Q: What does r2SCAN give for Mg7Zn (I4/mmm)?
A: The imaginary part of the interband dielectric function at 3 eV is 2.4 and the imaginary part of the interband dielectric function at 5 eV is 0.51.